Calculated properties

rev-vdW-DF2 predicts that ordered Sn0.375Si0.625 [R3m, no. 160] (pressure: 4 GPa) has a density of states within about 0.2 eV of the Fermi level of 0.026 states/eV per atom.
DFT-HSE06 predicts that La2RhAu [R3m] has a density of states within about 0.2 eV of the Fermi level of 0.449 states/eV per atom and a mean Fermi velocity of 3.881 10⁵ m/s.